AsGaIn3Sb3 in R3m, no. 160, (11-20) slab, 4.5 Å film | HSE06 hybrid DFT (remark: doubtful: it includes the strain energy of another functional's geometry) | E_surf 0.36 J/m²
AgAlO2 in P63/mmc, (10-10) surface, 12.5 Å film | AM05 (remark: doubtful: it includes the strain energy of another functional's geometry) | E_surf 1.09 J/m²
InLaMg2Si in I4mm, no. 107, (100) slab, 6.6 Å film | r2SCAN meta-GGA | E_surf 1.08 J/m²
beta2-F6Na2Th, (10-10) slab, 10.4 Å film | HISS (remark: doubtful: it includes the strain energy of another functional's geometry) | E_surf 0.25 J/m²
SiW in P4/nmm, no. 129, (001) slab, 11.2 Å film | DFT-LDA (remark: doubtful: it includes the strain energy of another functional's geometry) | E_surf 4.51 J/m²
HfN4NbZr2 in R-3m, no. 166, (11-20) slab, 6.4 Å film | PET-OMat-S (machine-learned potential) | E_surf 2.19 J/m²
CoRh4 in C2/m, no. 12, (001) slab, 11.2 Å film | r2SCAN meta-GGA (remark: doubtful: it includes the strain energy of another functional's geometry) | E_surf 2.41 J/m²
Ti5Sb in Cmmm, (100) surface, 12.0 Å film | DFT (PBEsol) | E_surf 1.75 J/m²
Fr3Bi in Fm-3m, (110) surface, 9.9 Å film | r2SCAN meta-GGA | E_surf 0.20 J/m²
Ag4Al3Cu in P2/m, no. 10, (110) slab, 7.4 Å film | N12 (remark: doubtful: it includes the strain energy of another functional's geometry) | E_surf 0.92 J/m²
FeIr2Ni8 in C2/m, no. 12, (100) slab, 12.3 Å film | HSE06 hybrid DFT (remark: doubtful: it includes the strain energy of another functional's geometry) | E_surf 2.49 J/m²
ordered AlP0.6As0.4 in C2, no. 5, (100) slab, 4.4 Å film | PET-MAD-S 1.6 (machine-learned potential) | E_surf 1.34 J/m²